First-principles data

[r2SCAN+U] Fe₂BP₃O₁₂ in P6₃/m, T/K = 300: third- to second-order force ratio F3/F2 in percent at classical thermal displacements = 13, % of heat-carrying phonon scattering from 4ph processes = 13, off-diagonal contribution to lattice thermal conductivity in percent = 8
[DFT (r2SCAN)] CsNa3Li12Ge4O16 in I4/m: ε(0) = 10